formula & space group & system & functional & remark & result \\
\hline
MnAg3Se4 & I-42m & FM & r²SCAN & doubtful: it includes the strain energy of another functional's geometry & ΔH_f -0.20 eV per atom \\
La2Pd2Au3 & C2/m & +1.5% (010) biaxial strain & r²SCAN & - & longest Au–X distance (X = first-shell neighbor) 3.323 Å; ε_⊥ (normal to the (010) plane) -1.927 % \\
Ti4PdCu & P4/mmm & - & GGA-PBEsol & - & atomic volume 15.2 A^3/atom \\
PtTeSe & P-3m1 & - & rVV10 & - & N(E) within ~0.4 eV of E_F 0.387 states/eV per atom; G_H 28.07 GPa; Young's modulus (Voigt–Reuss–Hill average) 71.90 GPa; second-order elastic constant C11 143.4 GPa; second-order elastic constant C12 49.79 GPa; second-order elastic constant C13 35.55 GPa \\